Calculated properties

transition-state theory on rev-vdW-DF2//r2SCAN+rVV10 run on pristine TiN(100), reaction Mo(PhEt)2 → C16H19Mo* + H* (by C-H scission, on the surface's metal atoms; Mo(PhEt)2 = bis(ethylbenzene)molybdenum) at a full inhibitor layer of 3-hexyne (bound by hexyne → C6H9* + ½ H2; 2.8 per nm²), less one molecule per cell,, 1.78 nm² cell, gas at 10 Pa (remark: not checked against measurements; a structure isn't fully relaxed; an unconfirmed saddle; with estimated vibrations) finished: log10 of the reaction probability at 250 °C = -11.5